Computed values

We ran r²SCAN on tondiite (Cu$_{3}$Mg(OH)$_{6}$Cl$_{2}$) and found that its E above hull is 0.0 meV/atom, its atomization energy per atom is 3.81 eV atom⁻¹ and its density ρ is 3.43 g/cm³.